Calculated properties

HSE06 run on CuGeAsTe [R3m, no. 160] finished: phonon mean free path at which the normalized cumulative κL reaches 0.5 (BTE with HSE06, T = 300 K) = 60.2 nm, proportion of heat-carrying phonon scattering due to 4-phonon interactions at 300 K (Peierls-Boltzmann equation, HSE06 hybrid functional) = 12.0 %
HSE06 run on sodium gadolinium copper fluoride (NaGdCu2F8) [I422, no. 97] finished: phonon mean free path at which the normalized cumulative κL reaches 0.5 (BTE with HSE06, T = 300 K) = 11.3 nm, proportion of heat-carrying phonon scattering due to 4-phonon interactions at 300 K (Peierls-Boltzmann equation, HSE06 hybrid functional) = 19.8 %
HSE06 run on vanadium oxide (VO) [Pmmn, no. 59] finished: phonon mean free path at which the normalized cumulative κL reaches 0.5 (BTE with HSE06, T = 300 K) = 69.8 nm, proportion of heat-carrying phonon scattering due to 4-phonon interactions at 300 K (Peierls-Boltzmann equation, HSE06 hybrid functional) = 6.4 %
HSE06 run on murdochite-type Mg6MnO8 finished: phonon mean free path at which the normalized cumulative κL reaches 0.5 (BTE with HSE06, T = 300 K) = 41.6 nm, proportion of heat-carrying phonon scattering due to 4-phonon interactions at 300 K (Peierls-Boltzmann equation, HSE06 hybrid functional) = 3.7 %